Relaxed structures from a DFT study of interstitial O near the interface of monoclinic HfO2(001) on amorphous SiO2

They can include metastable forms and reference structures, such as a clean host or a free molecule. Learned potentials proposed many of the starting structures, and made any amorphous part.

A periodic cell (Hf50O179Si39, charge +2, net moment 2 μB), relaxed in r2SCAN:
268
Lattice="11.4649 0 0 0.1224 11.5557 0 0 0 26.6217" pbc="T T T"
O 0.524 4.081 0.043
O 10.491 1.834 0.088
O 2.882 8.648 0.09
O 7.939 8.848 0.113
O 3.453 11.325 0.087
O 1.181 6.731 0.212
O 6.136 4.158 0.289
O 2.777 2.295 0.511
O 9.644 5.294 0.536
O 0.585 9.311 0.5
O 7.442 0.278 0.607
O 5.465 6.997 0.749
Hf 5.664 11.405 0.688
Hf 3.548 6.786 0.948
Hf 9.995 9.014 0.97
Hf 0.775 2.237 1.207
Hf 7.755 4.499 1.226
Hf 9.13 0.788 1.385
Hf 4.706 3.193 1.393
Hf 2.403 10.102 1.541
Hf 0.128 5.579 1.576
Hf 6.827 7.989 1.669
O 1.184 0.315 1.766
O 8.3 2.693 1.796
O 3.603 4.905 1.751
O 5.859 9.729 1.888
O 10.635 7.356 2.005
O 5.468 1.448 2.37
O 10.127 10.693 2.394
O 0.909 3.773 2.537
O 7.747 6.165 2.457
O 3.289 8.355 2.563
O 10.803 1.751 2.727
O 8.613 8.669 2.722
O 6.293 4.025 2.816
O 1.668 6.274 2.826
O 3.859 10.969 2.769
O 3.54 2.857 3.23
O 10.315 5.111 3.225
O 8.129 0.558 3.263
O 1.242 9.738 3.265
O 5.887 7.582 3.488
Hf 0.209 0.005 3.639
Hf 7.139 2.292 3.676
Hf 2.615 4.624 3.691
Hf 9.495 6.97 3.704
Hf 4.838 9.351 3.737
Hf 3.972 1.055 4.021
Hf 10.855 3.354 4.14
Hf 1.769 7.937 4.116
Hf 8.669 10.311 4.083
Hf 6.318 5.692 4.16
O 1.934 0.794 4.399
O 8.852 3.014 4.525
O 4.319 5.396 4.474
O 6.658 10.028 4.463
O 11.226 7.551 4.571
O 5.862 1.322 5.038
O 10.544 10.553 5.04
O 1.301 3.639 5.095
O 8.216 5.931 5.112
O 3.646 8.25 5.153
O 11.145 1.471 5.328
O 4.374 10.727 5.346
O 6.601 3.789 5.387
O 2.06 6.08 5.418
O 8.949 8.394 5.377
O 3.592 2.054 5.903
O 10.492 4.406 5.943
O 1.364 8.979 5.915
O 8.278 11.345 5.907
O 5.953 6.61 6.046
Hf 1.589 1.744 6.264
Hf 8.482 4.061 6.339
Hf 10.854 8.627 6.331
Hf 6.286 10.973 6.283
Hf 3.928 6.367 6.362
Hf 9.907 0.423 6.697
Hf 5.316 2.759 6.704
Hf 3.11 9.654 6.725
Hf 0.765 5.071 6.765
Hf 7.693 7.36 6.769
O 2.138 11.447 7.026
O 4.365 4.545 7.137
O 6.733 9.147 7.116
O 9.034 2.278 7.213
O 11.323 6.869 7.255
O 10.876 10.287 7.63
O 6.227 1.065 7.665
O 1.64 3.369 7.705
O 8.567 5.671 7.759
O 4 7.963 7.767
O 0.099 1.297 7.934
O 4.785 10.53 7.934
O 7.021 3.629 7.997
O 2.435 5.929 8.049
O 9.345 8.197 8.044
O 8.792 0.064 8.505
O 4.275 2.442 8.535
O 1.992 9.292 8.502
O 11.104 4.699 8.606
O 6.655 7.048 8.68
Hf 1.098 11.112 8.842
Hf 7.91 1.863 8.912
Hf 5.668 8.824 8.939
Hf 3.327 4.225 8.962
Hf 10.212 6.514 9.048
Hf 4.711 0.609 9.264
Hf 0.166 2.905 9.338
Hf 9.352 9.831 9.347
Hf 7.098 5.219 9.405
Hf 2.502 7.555 9.432
O 2.725 0.241 9.654
O 7.376 9.527 9.774
O 5.097 4.913 9.858
O 0.511 7.094 9.963
O 9.662 2.186 10.088
O 11.214 10.217 10.193
O 6.578 0.856 10.266
O 2.002 3.215 10.277
O 8.964 5.362 10.367
O 4.404 7.768 10.389
O 0.53 1.056 10.465
O 7.356 3.309 10.525
O 5.127 10.251 10.542
O 2.829 5.625 10.645
O 9.681 7.935 10.76
O 4.307 1.648 11.052
O 2.068 8.86 11.109
O 8.926 10.963 11.146
O 11.222 3.88 11.234
Hf 2.343 1.217 11.494
O 6.723 6.158 11.532
Hf 10.498 0.314 11.588
Hf 9.186 3.677 11.606
Hf 4.717 5.94 11.622
Hf 7.017 10.483 11.633
Hf 0.114 8.229 11.667
Hf 6.107 2.239 11.782
Hf 3.828 9.467 11.895
Hf 1.523 4.607 11.997
O 2.973 11.143 12.341
Hf 8.385 7.08 12.426
O 7.491 8.808 12.45
O 4.991 3.916 12.464
O 1.459 6.897 12.589
O 10.967 9.987 12.667
O 2.505 2.911 12.82
O 7.156 0.698 12.889
O 9.595 1.706 12.872
O 3.997 7.701 12.999
O 0.579 0.569 13.053
O 7.566 3.114 13.065
O 9.342 5.005 13.089
O 10.499 7.14 13.203
O 5.345 10.543 13.161
O 3.268 5.365 13.292
Si 3.947 3.214 13.529
O 4.771 1.7 13.561
O 0.454 4.802 13.634
Si 2.718 6.867 13.604
Si 8.177 1.739 13.677
Si 0.384 10.736 13.809
Si 10.586 5.626 13.954
Si 4.912 0.17 14.219
O 1.594 9.701 14.182
O 8.1 6.959 14.405
O 3.627 11.454 15.011
O 3.811 3.5 15.076
O 2.342 7.385 15.105
O 10.854 10.928 15.075
O 8.102 1.641 15.289
O 5.949 0.269 15.445
Si 1.627 8.769 15.533
O 10.424 5.41 15.553
O 8.988 9.102 15.678
O 1.326 1.714 15.804
Si 8.233 7.65 15.84
O 0.11 8.632 16.022
Si 10.382 9.754 16.111
O 1.295 0.542 16.246
Si 6.792 1.386 16.261
O 5.949 2.769 16.44
Si 2.999 11.164 16.429
Si 4.558 3.609 16.495
O 6.763 7.846 16.451
O 2.472 9.671 16.619
O 4.726 5.189 16.748
O 9.027 6.861 17.038
Si 10.275 5.838 17.112
O 3.511 2.975 17.552
O 0.17 6.571 17.588
O 10.339 10.413 17.555
O 3.503 0.335 17.682
O 7.14 0.79 17.715
O 4.562 7.737 17.68
Si 6.083 8.322 17.822
Si 4.205 6.167 17.94
O 6.305 9.913 17.882
O 2.631 6.004 18.153
O 10.063 4.669 18.254
Si 3.143 1.737 18.5
Si 7.021 11.088 18.74
O 1.567 1.669 18.797
Si 1.219 6.408 18.802
Si 10.087 10.634 19.132
O 5.025 5.649 19.23
O 6.662 7.709 19.215
O 8.479 10.715 19.359
O 10.754 0.421 19.54
O 1.367 7.795 19.597
Si 10.749 4.416 19.741
O 4.072 1.796 19.785
O 0.674 5.249 19.781
O 5.95 11.37 19.91
Si 0.42 1.492 19.954
O 11.097 2.879 20.05
O 10.759 9.415 19.956
Si 6.166 6.425 20.069
O 7.414 5.46 20.345
Si 0.754 8.958 20.513
O 1.828 10.186 20.483
Si 4.877 0.79 20.77
O 9.823 4.893 20.975
O 1.213 1.038 21.308
O 5.462 6.804 21.486
O 3.706 0.013 21.607
O 5.926 1.678 21.594
Si 8.351 5.034 21.593
Si 2.224 11.259 21.653
O 5.246 4.169 21.986
O 0.587 8.482 22.052
O 7.788 3.611 22.189
Si 6.295 3.007 22.417
Si 5.036 5.675 22.565
O 8.298 6.209 22.731
O 3.539 5.804 23.093
O 1.743 10.598 23.072
Si 0.763 9.318 23.426
O 5.991 5.807 23.866
O 6.091 2.518 23.956
Si 7.372 6.598 24.021
O 10.789 9.791 23.967
O 10.133 0.685 24.315
O 7.079 8.159 24.277
O 11.237 2.977 24.398
O 1.687 4.702 24.356
O 8.281 10.395 24.487
O 3.554 1.43 24.592
Si 3.202 5.178 24.555
O 1.344 8.368 24.593
O 10.678 5.487 24.752
Si 9.808 10.754 24.794
Si 4.815 2.449 24.919
O 4.113 3.892 24.957
Si 0.314 4.355 25.053
Si 11.092 1.604 25.187
Si 7.268 9.414 25.295
O 8.114 6.022 25.353
O 1.129 1.066 25.658
O 3.44 6.236 25.7
O 5.944 10.212 25.724
Si 9.671 6.207 25.782
Si 2.76 1.092 25.969
O 10.134 7.715 26.008
Si 1.385 8.211 26.191
O 5.217 1.841 26.392
O 9.958 10.768 26.42

A periodic cell (Hf50O179Si39), relaxed in r2SCAN:
268
Lattice="11.4649 0 0 0.1224 11.5557 0 0 0 26.6217" pbc="T T T"
O 10.482 1.856 0.115
O 0.52 4.099 0.065
O 2.877 8.66 0.106
O 7.933 8.851 0.121
O 3.44 11.339 0.095
O 1.166 6.751 0.222
O 6.153 4.178 0.314
O 2.773 2.314 0.52
O 9.64 5.323 0.539
O 0.584 9.332 0.523
O 7.446 0.278 0.627
Hf 5.675 11.423 0.687
O 5.455 7.032 0.771
Hf 3.544 6.801 0.971
Hf 9.992 9.038 0.987
Hf 0.773 2.256 1.229
Hf 7.758 4.515 1.253
Hf 9.118 0.808 1.41
Hf 4.723 3.21 1.388
Hf 0.128 5.604 1.594
Hf 2.404 10.121 1.558
Hf 6.822 8.01 1.689
O 1.186 0.336 1.782
O 8.31 2.713 1.824
O 3.613 4.918 1.765
O 5.857 9.753 1.901
O 10.632 7.379 2.018
O 5.472 1.471 2.371
O 10.128 10.715 2.411
O 7.749 6.19 2.476
O 0.912 3.797 2.553
O 3.292 8.38 2.581
O 10.812 1.773 2.749
O 8.614 8.694 2.737
O 6.297 4.046 2.838
O 1.681 6.297 2.831
O 3.857 10.992 2.785
O 3.544 2.877 3.237
O 10.321 5.139 3.242
O 8.136 0.582 3.292
O 1.245 9.76 3.281
O 5.889 7.605 3.51
Hf 0.214 0.029 3.661
Hf 7.147 2.321 3.699
Hf 2.625 4.642 3.706
Hf 9.497 6.997 3.724
Hf 4.842 9.379 3.756
Hf 3.978 1.08 4.035
Hf 1.778 7.959 4.137
Hf 8.672 10.331 4.107
Hf 10.861 3.38 4.165
Hf 6.322 5.714 4.185
O 1.94 0.817 4.413
O 8.858 3.055 4.531
O 4.325 5.417 4.489
O 6.661 10.055 4.473
O 11.233 7.574 4.582
O 5.868 1.343 5.046
O 1.311 3.665 5.107
O 8.225 5.955 5.13
O 10.552 10.579 5.054
O 3.655 8.274 5.17
O 11.152 1.497 5.342
O 6.607 3.81 5.405
O 2.068 6.108 5.429
O 8.957 8.415 5.391
O 4.38 10.753 5.356
O 3.6 2.08 5.912
O 1.37 9.006 5.923
O 8.285 11.344 5.935
O 10.503 4.422 5.971
O 5.962 6.622 6.067
Hf 1.595 1.771 6.286
Hf 6.288 10.99 6.308
Hf 8.486 4.087 6.367
Hf 3.933 6.385 6.39
Hf 10.861 8.65 6.352
Hf 9.912 0.448 6.721
Hf 5.322 2.775 6.729
Hf 3.119 9.677 6.748
Hf 0.777 5.102 6.795
Hf 7.706 7.373 6.802
O 2.156 11.476 7.04
O 6.731 9.157 7.118
O 9.005 2.283 7.179
O 4.375 4.563 7.152
O 11.339 6.901 7.27
O 10.887 10.307 7.644
O 6.227 1.08 7.672
O 1.652 3.393 7.715
O 8.583 5.686 7.784
O 4.015 7.985 7.779
O 0.112 1.325 7.94
O 4.791 10.549 7.941
O 7.027 3.654 8.017
O 2.451 5.952 8.058
O 9.359 8.219 8.057
O 8.828 0.104 8.533
O 2.008 9.32 8.507
O 4.28 2.456 8.552
O 11.148 4.752 8.637
O 6.668 7.062 8.697
Hf 7.92 1.899 8.929
Hf 1.114 11.144 8.863
Hf 3.335 4.243 8.988
Hf 5.674 8.839 8.958
Hf 10.245 6.561 9.098
Hf 4.712 0.623 9.3
Hf 0.179 2.94 9.367
Hf 7.106 5.24 9.45
Hf 9.387 9.855 9.369
Hf 2.511 7.586 9.471
O 2.726 0.256 9.689
O 7.402 9.551 9.753
O 5.105 4.912 9.882
O 9.664 2.363 9.971
O 0.536 7.153 9.984
O 11.259 10.213 10.2
O 6.599 0.869 10.268
O 2.03 3.222 10.298
O 8.975 5.422 10.409
O 4.434 7.763 10.407
O 0.516 1.076 10.479
O 5.142 10.254 10.524
O 7.356 3.324 10.554
O 2.839 5.642 10.647
O 9.727 7.985 10.773
O 4.325 1.639 11.086
O 2.119 8.895 11.108
O 8.977 10.971 11.158
O 11.256 3.9 11.262
O 6.724 6.149 11.539
Hf 2.329 1.225 11.557
Hf 9.218 3.685 11.62
Hf 7.065 10.492 11.621
Hf 10.588 0.238 11.677
Hf 4.713 5.937 11.659
Hf 0.157 8.322 11.742
Hf 6.132 2.231 11.816
Hf 3.87 9.488 11.929
Hf 1.566 4.625 12.037
Hf 8.408 7.065 12.42
O 7.552 8.804 12.418
O 3.029 11.16 12.384
O 4.995 3.862 12.511
O 1.475 6.939 12.588
O 11.148 10.095 12.702
O 9.634 1.748 12.827
O 2.531 2.923 12.84
O 7.226 0.722 12.88
O 0.654 0.662 13.046
O 4.023 7.729 13.019
O 7.601 3.136 13.081
O 9.391 5.017 13.095
O 5.484 10.539 13.068
O 10.496 7.179 13.227
O 3.282 5.418 13.266
O 4.741 1.589 13.622
Si 3.979 3.097 13.572
Si 2.727 6.908 13.621
Si 8.234 1.763 13.678
O 0.492 4.854 13.656
Si 10.617 5.666 13.965
Si 0.551 10.912 14.025
O 1.568 9.586 14.123
Si 4.981 0.028 14.253
O 8.02 6.892 14.377
O 3.924 10.844 15.032
O 10.662 10.823 14.974
O 3.905 3.575 15.064
O 2.344 7.348 15.132
O 8.174 1.692 15.294
O 6.079 0.274 15.402
O 1.178 0.178 15.517
O 2.256 1.239 15.451
Si 1.615 8.752 15.544
O 10.442 5.446 15.559
O 8.912 8.983 15.695
Si 8.13 7.56 15.828
O 11.524 8.546 15.939
Si 10.327 9.655 16.04
Si 2.835 11.244 16.174
Si 6.854 1.395 16.252
O 6.656 7.791 16.419
O 5.986 2.76 16.456
Si 4.582 3.593 16.518
O 2.362 9.688 16.614
O 4.748 5.166 16.838
O 8.868 6.718 17.03
Si 10.194 5.805 17.118
O 3.518 2.944 17.525
O 10.294 10.289 17.508
O 3.344 0.247 17.57
O 7.184 0.772 17.704
O 11.475 6.611 17.692
O 4.472 7.73 17.679
Si 5.992 8.317 17.781
O 6.288 9.896 17.837
Si 4.115 6.164 17.952
O 2.527 5.983 18.078
O 10.019 4.578 18.206
Si 3.041 1.639 18.341
O 1.464 1.697 18.689
Si 7.016 11.056 18.701
Si 1.143 6.353 18.809
Si 10.066 10.546 19.071
O 6.574 7.71 19.186
O 4.854 5.71 19.319
O 8.46 10.64 19.332
O 10.727 0.338 19.475
O 3.942 1.672 19.672
Si 10.69 4.329 19.695
O 0.633 5.133 19.74
O 1.342 7.677 19.693
Si 0.373 1.439 19.861
O 10.739 9.343 19.931
O 5.956 11.357 19.882
O 10.99 2.793 20.045
Si 6.073 6.454 20.07
O 7.318 5.465 20.31
Si 0.72 8.897 20.522
O 1.809 10.106 20.475
Si 4.805 0.761 20.672
O 9.746 4.862 20.901
O 1.19 0.988 21.209
O 5.801 1.725 21.493
Si 8.282 5.02 21.531
O 5.456 6.851 21.526
Si 2.2 11.224 21.596
O 3.806 11.52 21.57
O 5.187 4.21 21.997
O 7.713 3.598 22.127
O 0.531 8.475 22.08
Si 6.213 3.006 22.358
Si 5.016 5.713 22.589
O 8.265 6.19 22.683
O 1.715 10.607 23.042
O 3.526 5.851 23.135
Si 0.742 9.336 23.429
O 6.041 2.478 23.892
O 5.988 5.825 23.882
Si 7.38 6.604 23.994
O 10.775 9.82 23.983
O 10.112 0.712 24.341
O 7.103 8.169 24.265
O 11.214 3.001 24.426
O 1.704 4.674 24.38
O 8.271 10.416 24.51
O 3.517 1.446 24.593
Si 3.209 5.184 24.584
O 1.335 8.405 24.611
O 10.711 5.525 24.767
Si 9.797 10.776 24.817
Si 4.8 2.44 24.903
O 4.138 3.902 24.959
Si 0.321 4.37 25.075
Si 11.077 1.625 25.213
O 8.144 6.034 25.313
Si 7.263 9.416 25.303
O 1.113 1.085 25.677
O 3.437 6.231 25.736
O 5.933 10.205 25.73
Si 9.682 6.234 25.785
Si 2.748 1.109 25.983
O 10.134 7.745 26.017
Si 1.377 8.232 26.208
O 5.213 1.841 26.374
O 9.962 10.785 26.437

A periodic cell (Hf50O179Si39, net moment 2 μB), relaxed in r2SCAN:
268
Lattice="11.4649 0 0 0.1224 11.5557 0 0 0 26.6217" pbc="T T T"
O 10.49 1.855 0.147
O 0.519 4.1 0.094
O 2.882 8.657 0.136
O 7.935 8.84 0.137
O 3.446 11.34 0.113
O 1.167 6.751 0.24
O 6.179 4.176 0.323
O 2.79 2.316 0.543
O 9.641 5.334 0.547
O 0.592 9.336 0.553
O 7.458 0.256 0.691
Hf 5.682 11.419 0.725
O 5.452 7.016 0.831
Hf 3.535 6.797 1.019
Hf 9.998 9.04 1.014
Hf 0.788 2.262 1.255
Hf 7.775 4.513 1.277
Hf 4.75 3.211 1.407
Hf 9.134 0.808 1.451
Hf 0.141 5.61 1.62
Hf 2.421 10.128 1.585
Hf 6.833 8.004 1.716
O 1.199 0.34 1.802
O 8.32 2.708 1.84
O 3.624 4.901 1.776
O 5.865 9.742 1.918
O 10.639 7.38 2.033
O 5.501 1.476 2.398
O 10.15 10.715 2.446
O 7.773 6.189 2.503
O 0.935 3.803 2.576
O 3.314 8.393 2.611
O 10.832 1.784 2.773
O 6.311 4.054 2.847
O 1.72 6.312 2.827
O 8.627 8.703 2.758
O 3.887 11.006 2.795
O 3.581 2.884 3.27
O 10.366 5.158 3.286
O 1.273 9.774 3.312
O 8.186 0.602 3.36
O 5.932 7.624 3.555
Hf 0.231 0.037 3.686
Hf 7.17 2.337 3.727
Hf 2.654 4.647 3.719
Hf 9.516 7.007 3.751
Hf 4.864 9.387 3.784
Hf 4.01 1.084 4.064
Hf 8.687 10.326 4.145
Hf 10.888 3.383 4.194
Hf 6.353 5.715 4.208
Hf 1.804 7.968 4.163
O 1.965 0.83 4.423
O 8.881 3.115 4.513
O 4.349 5.448 4.486
O 6.675 10.093 4.48
O 11.255 7.603 4.588
O 5.909 1.343 5.084
O 1.346 3.678 5.123
O 10.583 10.581 5.094
O 8.258 5.959 5.159
O 3.682 8.287 5.197
O 11.17 1.497 5.353
O 6.624 3.815 5.402
O 2.095 6.128 5.428
O 8.976 8.421 5.405
O 4.393 10.764 5.377
O 3.634 2.062 5.944
O 10.539 4.37 6.048
O 1.397 9.007 5.958
O 8.319 11.249 6.019
O 5.995 6.606 6.098
Hf 1.626 1.773 6.292
Hf 6.305 11.001 6.341
Hf 8.504 4.07 6.39
Hf 3.965 6.404 6.399
Hf 10.879 8.684 6.367
Hf 9.932 0.453 6.75
Hf 5.368 2.778 6.757
Hf 0.817 5.138 6.799
Hf 7.734 7.381 6.822
Hf 3.139 9.698 6.781
O 8.878 2.183 7.061
O 4.383 4.559 7.129
O 6.719 9.145 7.109
O 2.149 11.48 7.059
O 11.345 6.923 7.247
O 6.267 1.076 7.728
O 1.696 3.404 7.717
O 10.934 10.303 7.715
O 8.631 5.687 7.808
O 4.043 8.002 7.802
O 0.128 1.358 7.935
O 7.033 3.674 8.002
O 2.494 5.982 8.049
O 4.811 10.569 7.965
O 9.381 8.244 8.076
O 4.328 2.479 8.578
O 2.051 9.354 8.561
O 8.972 0.157 8.652
O 11.348 4.879 8.696
O 6.711 7.094 8.714
Hf 1.107 11.163 8.903
Hf 7.975 1.898 8.988
Hf 3.372 4.264 8.982
Hf 5.706 8.858 8.97
Hf 10.279 6.59 9.092
Hf 4.753 0.645 9.334
Hf 0.269 2.978 9.312
O 9.637 3.108 9.382
Hf 7.128 5.244 9.427
Hf 2.551 7.599 9.483
Hf 9.437 9.844 9.451
O 2.731 0.317 9.666
O 7.432 9.618 9.726
O 5.112 4.984 9.836
O 0.563 7.21 9.988
O 6.636 0.858 10.316
O 2.095 3.233 10.309
O 11.34 10.196 10.333
O 8.974 5.552 10.45
O 4.47 7.778 10.426
O 0.459 1.137 10.478
O 5.171 10.259 10.549
O 7.28 3.418 10.552
O 2.848 5.651 10.646
O 9.762 8.01 10.793
O 9.217 1.745 10.879
O 4.375 1.648 11.113
O 2.163 8.864 11.166
O 11.278 3.818 11.271
O 9.031 10.763 11.302
Hf 2.345 1.219 11.524
Hf 9.225 3.76 11.511
O 6.736 6.122 11.543
Hf 4.749 5.932 11.645
Hf 7.08 10.475 11.659
Hf 10.51 0.329 11.77
Hf 6.219 2.217 11.848
Hf 0.201 8.307 11.751
Hf 1.582 4.593 12.023
Hf 3.927 9.453 11.953
O 3.109 11.153 12.314
Hf 8.421 7.039 12.378
O 7.439 8.717 12.367
O 5.085 3.881 12.529
O 1.5 6.876 12.583
O 2.57 2.892 12.835
O 11.141 10.079 12.833
O 0.777 0.548 12.982
O 7.217 0.662 12.971
O 7.83 3.011 13.026
O 4.054 7.656 13.029
O 9.407 5.029 13.068
O 10.527 7.18 13.24
O 5.479 10.501 13.151
O 3.306 5.334 13.256
O 9.773 1.299 13.393
Si 4.019 3.14 13.548
O 4.84 1.649 13.627
O 0.496 4.816 13.647
Si 2.758 6.826 13.602
Si 8.279 1.645 13.807
Si 10.632 5.649 13.953
O 1.633 9.499 14.111
Si 0.675 10.91 14.112
Si 5.001 0.086 14.251
O 7.997 6.863 14.347
O 10.685 10.664 14.949
O 3.781 11.153 14.95
O 3.828 3.504 15.072
O 2.38 7.227 15.125
O 8.018 1.76 15.408
O 1.235 0.112 15.465
O 6.011 0.231 15.494
Si 1.671 8.634 15.508
O 10.469 5.452 15.557
Si 8.09 7.467 15.818
O 8.972 8.842 15.764
O 0.139 8.454 15.976
Si 10.379 9.518 16.081
Si 2.714 11.105 16.137
Si 6.733 1.392 16.346
O 6.629 7.804 16.398
Si 4.447 3.59 16.547
O 5.817 2.718 16.59
O 2.482 9.543 16.573
O 4.637 5.166 16.824
O 8.739 6.542 17.011
Si 10.127 5.727 17.116
O 3.135 0.377 17.393
O 3.315 3.019 17.542
O 10.36 10.231 17.512
O 4.422 7.723 17.644
O 7.091 0.766 17.792
O 11.319 6.61 17.776
Si 5.943 8.299 17.761
O 6.197 9.885 17.848
Si 4.02 6.174 17.937
O 2.424 6.029 18.04
O 10 4.468 18.172
Si 2.912 1.674 18.327
Si 6.958 11.011 18.731
O 1.364 1.705 18.754
Si 1.05 6.333 18.825
Si 10.035 10.496 19.07
O 6.513 7.683 19.164
O 4.748 5.722 19.312
O 8.424 10.553 19.277
O 10.648 0.308 19.491
O 3.922 1.574 19.566
Si 10.634 4.283 19.687
O 0.594 5.064 19.72
O 1.275 7.632 19.74
Si 0.276 1.412 19.917
O 10.695 9.311 19.96
O 5.935 11.287 19.954
O 10.89 2.758 20.119
Si 5.99 6.441 20.057
O 7.227 5.441 20.288
O 1.762 10.078 20.492
Si 0.673 8.866 20.561
Si 4.761 0.738 20.655
O 9.677 4.887 20.845
O 1.104 0.948 21.249
O 5.722 1.762 21.44
Si 8.22 5.024 21.498
O 5.396 6.855 21.517
Si 2.149 11.202 21.614
O 3.745 11.538 21.561
O 5.145 4.226 22.019
O 7.668 3.597 22.101
O 0.494 8.458 22.12
Si 6.166 3.009 22.342
Si 4.989 5.732 22.61
O 8.226 6.202 22.64
O 1.702 10.583 23.064
O 3.509 5.87 23.181
Si 0.725 9.321 23.466
O 6.021 2.446 23.865
O 5.983 5.853 23.882
Si 7.384 6.621 23.981
O 10.764 9.816 24.017
O 7.112 8.185 24.268
O 10.121 0.712 24.368
O 1.727 4.633 24.421
O 11.2 3.008 24.458
O 8.269 10.431 24.542
O 3.517 1.449 24.614
Si 3.22 5.178 24.626
O 1.334 8.399 24.641
O 10.744 5.543 24.786
Si 4.81 2.431 24.916
Si 9.796 10.782 24.852
O 4.173 3.905 24.972
Si 0.329 4.37 25.104
Si 11.079 1.63 25.245
O 8.172 6.042 25.277
Si 7.265 9.419 25.326
O 1.12 1.097 25.7
O 3.443 6.218 25.782
Si 9.696 6.246 25.792
O 5.938 10.209 25.757
Si 2.755 1.113 26.007
O 10.143 7.756 26.035
Si 1.381 8.235 26.24
O 5.235 1.837 26.385
O 9.967 10.79 26.469
